Computed values

r2SCAN+rVV10 gives the reaction Ru(chd)(CO)3 → Ru(chd)(CO)2* + CO* (Ru(chd)(CO)3 = tricarbonyl(1,3-cyclohexadiene)ruthenium) on distorted bare cubic TaN(100) surface (supercell area of 1.54 nm²) (remark: this method missed its lab check on barriers; a structure isn't fully relaxed; the ideal slab's distortion is peculiar to this cell; the saddle may be that of another motion) an activation barrier (from the adsorbed state) of 0.70 eV and a transition-state energy (relative to the separated reactants) of -2.59 eV.

r2SCAN+rVV10 predicts that the reaction MoOCl4 → MoCl4* + O* (in which further bonds part too) on TiN(111) slab with F adatoms filling all the positions that would continue the N sublattice (supercell area of 0.93 nm²) (remark: this method missed its lab check on barriers; a structure isn't fully relaxed; includes a rearrangement of the surface; its electronic state is in doubt; other bonds change too; the path was followed in a higher electronic state; the saddle may be that of another motion) has an activation barrier (from the adsorbed state) of 0.27 eV.